Calculated properties

1. diffusion of F along the (11$\bar{2}$4)[1$\bar{1}$00] symmetric tilt GB in hcp Ru: PBEsol (remark: the same calculation in r2SCAN missed its lab check) activation energy for migration of interstitial F along [1$\bar{1}$00] 1.32 eV, activation energy for migration of interstitial F along [22$\bar{4}$$\bar{3}$] 1.23 eV
2. F diffusion along the Σ3 (110) twist grain boundary in bcc Mo: r²SCAN (remark: this method missed its lab check) activation energy for migration of interstitial F along [1$\bar{1}$2] 0.62 eV, activation energy for migration of interstitial F along [1$\bar{1}$$\bar{1}$] 0.72 eV